First-principles data

nickel monosilicide (NiSi) in Pnma, one Br atom captured by the Ni monovacancy, Br coordinated by 5 Ni and 3 Si, one Si displaced from its lattice site onto the Ni sublattice
functional: r2SCAN
lowest of the three local vibrational mode energies of Br (host atoms fixed): 18 meV
ħω_2 of Br in the frozen host (ω1 ≤ ω2 ≤ ω3): 21 meV
highest vibrational mode energy ħω of Br (host atoms fixed): 24 meV